Computed values

We ran r2SCAN on rhombohedral La₂OSeF₂ (space group R3̄m) and found that its cV(298 K) is 0.329 J/g·K.
We ran r2SCAN+U on orthorhombic manganese uranate (space group Imma) and found that its cV(298 K) is 0.341 J/g·K.
When tetragonal gallium nitride (space group P4₂/mnm) is calculated with r2SCAN, the cV(298 K) is 0.420 J/g·K.
We ran r2SCAN on orthorhombic CsCuO₂ (space group Cmcm) and found that its cV(298 K) is 0.351 J/g·K.
When tetragonal BaPr₂MnS₅ (space group I4/mcm) is calculated with r2SCAN, the cV(298 K) is 0.331 J/g·K.
When Cs2AlP3O10 (space group P21/c) is calculated with r2SCAN, the cV(298 K) is 0.480 J/g·K.
We ran r2SCAN+rVV10 on MgCdSe2 (space group R3m) and found that its cV(298 K) is 0.319 J/g·K.
We ran r2SCAN on rhombohedral Li₁₆Nb₂ON₈ (space group R3̄) and found that its cV(298 K) is 1.12 J/g·K.